DFT results

r2SCAN+rVV10 predicts that ordered Ga0.25Al0.75P0.5As0.5 [P3m1] has a formation energy from the elements of -0.61 eV per atom.
PBEsol+D3 predicts that SnSrBaO4 [Cmcm] (remark: doubtful: it includes the strain energy of another functional's geometry) has a formation energy from the elements of -2.66 eV per atom.
r²SCAN gives SnInI3 [C2/m] a formation energy from the elements of -0.66 eV per atom.
r2SCAN+rVV10 gives Ga5Co2Ba [Immm] a formation energy from the elements of -0.30 eV per atom.
LDA predicts that ordered Ca3Si0.5Ge0.5N3 [R3] (remark: doubtful: it includes the strain energy of another functional's geometry) has a formation energy from the elements of -1.24 eV per atom.
r²SCAN gives ordered Ba3Al1.5In0.5O6 [Amm2] a formation energy from the elements of -2.91 eV per atom.
PET-OMat-S (machine-learned potential) gives Au2NiMo [P4mm] a formation energy from the elements of 0.06 eV per atom.
OFR2 gives Li6Be3Si2Ge [Imm2] a formation energy from the elements of -0.19 eV per atom.
TM gives ZrS2IBr [P-1] (remark: doubtful: it includes the strain energy of another functional's geometry) a formation energy from the elements of -1.30 eV per atom.
PBEsol predicts that NbAlO4 [P2/c] has a formation energy from the elements of -2.88 eV per atom.
r²SCAN gives ZnPd3Sr2Si4 [P-4m2] a formation energy from the elements of -0.64 eV per atom.
LDA gives InPdMg3 [C2/m] (remark: doubtful: it includes the strain energy of another functional's geometry) a formation energy from the elements of -0.36 eV per atom.